Simulation summary

Calculations on the surface reaction SiCl2(a) → SiCl(a) + Cl(a) on the Si termination of CoSi2(111) in the presence of 16.1 preadsorbed Si atoms per nm² (surface cell area 1.12 nm²) with rev-vdW-DF2 (remark: not checked against measurements) yield a reaction energy for separately adsorbed reactants and products of -0.20 eV.
Calculations on the reaction MoO2Cl2 → MoO2Cl* + Cl* at a full inhibitor layer of ethanol (bound by EtOH → C2H5O* + ½ H2; 5.9 per nm²), less one molecule per cell, on clean Mo(110) surface (1.54 nm² supercell) with r2SCAN+rVV10 (remark: not checked against measurements; the reference layer relaxed to a lower form) yield an E(adsorbed products) − E(separated reactants) of -4.56 eV.
Calculations on the reaction Al-N + H2O → Al-OH + H-N of one molecule with one Al-N bond in vitreous AlN (avg. over 2 typical bond sites) with r2SCAN+rVV10 (remark: this method missed its lab check on reaction energies; a learned potential made the glass; the search is unsure in glasses with a metal; many such bonds gave no path; at some sites the attacked bond doesn't fully break) yield an energy of reaction from the separated gas molecule and glass, negative when energetically favored of 0.90 eV.
With optB88-vdW//rev-vdW-DF2, we obtain for Al(iPr-amd)(CH3)* → Al(CH3)* + iPr-amd* on Al/Co-terminated CoAl(110) (iPr-amd: N,N'-diisopropylacetamidinate) (remark: this method puts whole depositions too far uphill) a reaction energy for separately adsorbed reactants and products of 0.06 eV.
With r2SCAN+rVV10//rev-vdW-DF2, we obtain for the fragmentation of surface-bound Al(CH3CH(CH2)CH3)(Cp) into the adsorbates Al(Cp) and CH3CH(CH2)CH3 on Al3Sc(111) terminated by aluminum and scandium (remark: this method puts whole depositions too far uphill) a reaction energy for separately adsorbed reactants and products of -0.22 eV.
Calculations on the TiSi(210) surface reaction CHNH2* → CNH2* + H* (Si-terminated slab, cell edges b < c < a) with optB88-vdW//rev-vdW-DF2 (remark: not checked against measurements) yield a reaction energy for separately adsorbed reactants and products of 0.40 eV.
With optB88-vdW//rev-vdW-DF2, we obtain for SiH* → H* + Si* on Si-terminated tetragonal WSi2(112) (remark: not checked against measurements) a reaction energy for separately adsorbed reactants and products of -0.35 eV.
Calculations on the reaction PhPO3H2 → C6H6O3P* + H* (by O-H scission, opening one of the surface's Si-O bonds; PhPO3H2 = phenylphosphonic acid) on amorphous SiO2 surface bearing 4.1 OH groups per nm² (1.45 nm² supercell) with optB88-vdW//r2SCAN+rVV10 (remark: not checked against measurements; one patch of a glass that a learned potential made; the slab has a lower form) yield an annealed-surface reaction energy, separated reactants to adsorbed products of -1.36 eV.
Calculations on the surface reaction AlHBr* → AlBr* + H* on the Al-terminated γ-TiAl(110) surface with optB88-vdW//rev-vdW-DF2 (remark: this method puts whole depositions too far uphill) yield a reaction energy for separately adsorbed reactants and products of -0.47 eV.
Calculations on cyclo[C(CHCH)CHCHCHCH]* → cyclo[C(CHC)CHCHCHCH]* + H* on Rh(111) with optB88-vdW//rev-vdW-DF2 (remark: not checked against measurements) yield a reaction energy for separately adsorbed reactants and products of 0.05 eV.
Calculations on the reaction Ru(chd)(CO)3* → Ru(cyclo[CH2CHCHCHCHCH])(CO)3* + H* on Ru(0001) precovered with 7.5 CO per nm² (1.59 nm² cell, chd: 1,3-cyclohexadiene) with RPBE//rev-vdW-DF2 (remark: this method puts whole depositions too far uphill) yield a reaction energy for separately adsorbed reactants and products of 0.48 eV.
With RPBE//rev-vdW-DF2, we obtain for the reaction between adsorbed H2O and one oxygen adatom forming 2 surface-bound OH species on the (111) face of nickel (remark: not checked against measurements) a reaction energy for separately adsorbed reactants and products of 0.01 eV.
With RPBE//rev-vdW-DF2, we obtain for CHNH(a) → CH(a) + NH(a) on the platinum (111) surface (remark: not checked against measurements) a reaction energy for separately adsorbed reactants and products of -0.16 eV.
With optB88-vdW//rev-vdW-DF2, we obtain for B–O bond cleavage in adsorbed BO, leaving B* and O*, on RhAl(110) with mixed Al/Rh termination (remark: not checked against measurements) a reaction energy for separately adsorbed reactants and products of 0.98 eV.
With r2SCAN+rVV10//rev-vdW-DF2, we obtain for CH2CHCH(ads) → CHCHCH(ads) + H(ads) on Ni-terminated δ-Ni2Si(100) (axes b < a < c) (remark: not checked against measurements) a reaction energy for separately adsorbed reactants and products of -0.02 eV.
Calculations on the Al(CH3)2Cl* + RuF5* → Al(CH3)2ClF* + RuF4* step on the (100) surface of RuAl with Al termination with rev-vdW-DF2 (remark: this method puts whole depositions too far uphill) yield a reaction energy for separately adsorbed reactants and products of -2.05 eV.
With r2SCAN+rVV10, we obtain for the reaction Hf(MeCp)2Me2 → Hf(MeCp)2Me* + Me* (Hf(MeCp)2Me2 = dimethylbis(methylcyclopentadienyl)hafnium) on clean W(110) surface (1.13 nm² supercell) (remark: not checked against measurements) an annealed-surface reaction energy, separated reactants to adsorbed products of -4.78 eV.
With optB88-vdW//r2SCAN+rVV10, we obtain for the reaction N-H* + HfI4 → N-HfI3* + HI on amorphous Si3N4 with 4.3 NH2 and 4.3 NH per 100 Å² of surface (1.16 nm² supercell) (remark: not checked against measurements; its edge-sharing tetrahedra may be unusually reactive; one patch of a glass that a learned potential made; other bonds change too; the slab has a lower form) a reaction energy from the separated reactants to the separated products of -0.98 eV.
Calculations on the reaction Si2H6(g) → Si2H5* + H* (dissociative adsorption) at two neighbouring rebonded atoms at a step's foot (bare Si and bare Si) on clean Si(001)-2×1 with rebonded SB steps (4.73 nm² cell) with RPBE//r2SCAN+rVV10 (remark: not checked against measurements; a structure isn't fully relaxed; its electronic state is in doubt; the steps were kept buckled, though a level form with spins is lower in some methods) yield an energy change on going from the separated reactants to the product of -1.71 eV.
With r2SCAN+rVV10//rev-vdW-DF2, we obtain for SiClCH2CHCH2* decomposition to CH2CHCH2* + SiCl* on an Si-terminated IrSi(011) slab with axes labelled so that b < a < c (remark: not checked against measurements) a reaction energy for separately adsorbed reactants and products of 0.30 eV.
With RPBE//rev-vdW-DF2, we obtain for the splitting of adsorbed CNH2 into adsorbed CNH and one hydrogen adatom on the nitrogen-terminated (10-11) plane of epsilon-phase TaN (remark: not checked against measurements) a reaction energy for separately adsorbed reactants and products of -0.52 eV.
With RPBE//rev-vdW-DF2, we obtain for the surface reaction BN_ad → B_ad + N_ad on the mixed Ru–Si termination of RuSi(110) (structure type CsCl) (remark: not checked against measurements; the surface itself rearranges) a reaction energy for separately adsorbed reactants and products of 1.05 eV.
Calculations on AlH(N(CH3)3)* → Al(N(CH3)3)* + H* on the Al/Ir-terminated IrAl(110) surface with r2SCAN+rVV10//rev-vdW-DF2 (remark: this method puts whole depositions too far uphill; a bond is so stretched that an adsorbate may be little more than its pieces) yield a reaction energy for separately adsorbed reactants and products of -0.31 eV.
With r2SCAN on r2SCAN+rVV10 geometries, we obtain for the reaction Si-C + H2 → Si-H + H-C of one molecule with one Si-C bond in a-SiC:H with 42 at.% H (modeled as Si40C44H60) (at a representative 1.88 Å Si–C bond, with the attacked Si coordinated by 4 C, and the leaving C by 2 H and 2 Si at 107°, 108° and 111° to that bond) (remark: the same calculation in r2SCAN+rVV10 missed its lab check on reaction energies; the glass is a bond-switching model) an energy of reaction from the separated gas molecule and glass, negative when energetically favored of 1.13 eV.
Calculations on the ligand transfer F* + HCl → Cl* + HF, which hands Cl to a top Zr atom (originally bonded to 5 F and 3 O) on m-ZrO2(-111) fluorinated to 18.0 F per nm² (1.33 nm² surface cell) with rev-vdW-DF2//r2SCAN+rVV10 (remark: not checked against measurements; the ligand ends on another atom; the starting site has a lower form; the surface is metastable, as it has a lower form) yield a reaction energy from the separated reactants to the separated products of 0.39 eV.
Calculations on the reaction Ti(NMe2)4 → Ti(NMe2)3* + NMe2* (Ti(NMe2)4 = tetrakis(dimethylamido)titanium) on amorphous HfO2 surface bearing 6.7 OH groups per nm² (1.19 nm² supercell) with optB88-vdW//r2SCAN+rVV10 (remark: not checked against measurements; one patch of a glass that a learned potential made) yield an E(adsorbed products) − E(separated reactants) of -0.74 eV.
With r2SCAN on r2SCAN+rVV10 geometries, we obtain for the reaction Al-O + HF → Al-F + H-O of one molecule with one Al-O bond in vitreous HfAl2O5 (one 1.88 Å bond screened for low product energy, nearest neighbours 6 O for the attacked Al and 3 Al for the leaving O, whose remaining bonds lie 89° and 120° from this one) (remark: the same calculation in r2SCAN+rVV10 missed its lab check on reaction energies; a learned potential made the glass; other bonds change too; the search is unsure in glasses with a metal; the molecule falls apart with no barrier; includes a lasting rearrangement of the glass) an energy of reaction from the separated gas molecule and glass, negative when energetically favored of -1.51 eV.
Calculations on the surface reaction Ta(CH3)Cl_ads → TaCl_ads + CH3_ads on Al3Ta(110), Al termination with optB88-vdW//rev-vdW-DF2 (remark: this method puts whole depositions too far uphill) yield a reaction energy for separately adsorbed reactants and products of 0.32 eV.
With optB88-vdW//rev-vdW-DF2, we obtain for MoF2* → MoF* + F* on the Si-terminated (10-11) surface of hexagonal MoSi2 (remark: this method puts whole depositions too far uphill) a reaction energy for separately adsorbed reactants and products of -0.52 eV.
With r2SCAN+rVV10, we obtain for the reaction O-H* + Zr(NEtMe)4 → O-Zr(NEtMe)3* + HNEtMe (first ligand exchange) on α-phase Al2O3(0001) surface after hydroxylation, with an areal density of bridging OH of 15.3 nm⁻² (1.37 nm² surface cell) (remark: not checked against measurements; other bonds change too) a reaction energy from separated reactants to separated products of -1.78 eV.
With RPBE//rev-vdW-DF2, we obtain for CH3C* → CH3* + C* on Ir(111) (remark: not checked against measurements) a reaction energy for separately adsorbed reactants and products of 1.07 eV.
With HSE06-D3(BJ)//r2SCAN+rVV10, we obtain for the ligand transfer O* + COF2 → O-COF* + F*, which hands F to a top In atom (originally bonded to 5 O) on bare bixbyite-type In2O3(111) (1.78 nm² surface cell) (remark: not checked against measurements; the ligand ends on another atom) an E_rxn at the lowest-energy site found, separated reactants → product of -2.48 eV.